We ran ωB97X-D3(BJ) on the gas-phase ligand exchange Hf(CH3)2F2 + Al(CH3)3 → Hf(CH3)3F + Al(CH3)2F and found that its distance between the Hf and F atoms of the reacting bond in the first reactant is 1.91 Å, its Hf–F Mayer bond order in the first reactant (reacting bond) is 0.98, its Hirshfeld atomic charge on hafnium in reactant 1 is 0.90 e, its separation between the Al and C atoms of the second reactant's reacting bond is 1.96 Å, its second-reactant Mayer bond order for the Al–C bond that undergoes reaction is 1.05 and its q_Hirshfeld(Al) in reactant 2 is 0.59 e.